Simulation summary

We ran PET-MAD, on structures that it relaxed and DFT didn't on the (001) facet of monoclinic Ru3Rh in C2/m, #12 (remark: on (001), O next to Ru, H to Rh and Ru) and found that its energy barrier for dissociating gaseous H2O on the surface from a machine learning force field (MLFF), with structures optimised by the same model is 0.37 eV, its dissociation barrier of adsorbed H2O (MLIP, on MLIP-relaxed structures) is 0.86 eV and its MLIP transition-state energy for H2O dissociation on MLIP-relaxed structures is 0.37 eV. We ran PET-MAD, on structures that it relaxed and DFT didn't on the (001) facet of tetragonal TaVO5 in P4/n, #85 (remark: on (001), O next to V, H to O and Ta) and found that its energy barrier for dissociating gaseous H2O on the surface from a machine learning force field (MLFF), with structures optimised by the same model is 0.66 eV, its dissociation barrier of adsorbed H2O (MLIP, on MLIP-relaxed structures) is 1.44 eV and its MLIP transition-state energy for H2O dissociation on MLIP-relaxed structures is 0.66 eV. When the (001) facet of monoclinic Ni2Pd4AgAu3 in C2/m, #12 is calculated with PET-MAD, on structures that it relaxed and DFT didn't (remark: on (001), O next to Ag and Au, H to Au), the energy barrier for dissociating gaseous H2O on the surface from a machine learning force field (MLFF), with structures optimised by the same model is 1.20 eV, the dissociation barrier of adsorbed H2O (MLIP, on MLIP-relaxed structures) is 1.63 eV, the MLIP transition-state energy for H2O dissociation on MLIP-relaxed structures is 1.20 eV and the MLIP energy of adjacent coadsorbed H2O fragments (MLIP-relaxed structures) is 0.84 eV. We ran PET-MAD, on structures that it relaxed and DFT didn't on the (210) facet of monoclinic Co2SiP in P21/c, #14 (remark: on (210), with the saddle 0.57 eV below the gas) and found that its energy barrier for dissociating gaseous H2O on the surface from a machine learning force field (MLFF), with structures optimised by the same model is 0.00 eV. When the (001) facet of monoclinic Pt3Ag2Au4 in Cm, #8 is calculated with PET-MAD, on structures that it relaxed and DFT didn't (remark: on the PtAgAu side of (001), next to Pt), the energy barrier for dissociating gaseous H2O on the surface from a machine learning force field (MLFF), with structures optimised by the same model is 0.49 eV, the dissociation barrier of adsorbed H2O (MLIP, on MLIP-relaxed structures) is 0.73 eV and the MLIP transition-state energy for H2O dissociation on MLIP-relaxed structures is 0.49 eV. We ran PET-MAD, on structures that it relaxed and DFT didn't on the (102) surface of Rh5AgSn2 in I41/amd (remark: on (102), next to Rh) and found that its energy barrier for dissociating gaseous H2O on the surface from a machine learning force field (MLFF), with structures optimised by the same model is 0.34 eV, its dissociation barrier of adsorbed H2O (MLIP, on MLIP-relaxed structures) is 0.74 eV and its MLIP transition-state energy for H2O dissociation on MLIP-relaxed structures is 0.34 eV. We ran PET-MAD, on structures that it relaxed and DFT didn't on the (001) surface of HgAl4 in P21/m (remark: on the first side of (001), next to Hg) and found that its energy barrier for dissociating gaseous H2O on the surface from a machine learning force field (MLFF), with structures optimised by the same model is 1.56 eV, its dissociation barrier of adsorbed H2O (MLIP, on MLIP-relaxed structures) is 1.76 eV, its MLIP transition-state energy for H2O dissociation on MLIP-relaxed structures is 1.56 eV and its MLIP energy of adjacent coadsorbed H2O fragments (MLIP-relaxed structures) is 1.29 eV. We ran PET-MAD, on structures that it relaxed and DFT didn't on the (10-11) facet of hexagonal LiCo6Ge6 in P6/mmm, #191 (remark: on (10−11), with the saddle 0.08 eV below the gas) and found that its energy barrier for dissociating gaseous H2O on the surface from a machine learning force field (MLFF), with structures optimised by the same model is 0.00 eV.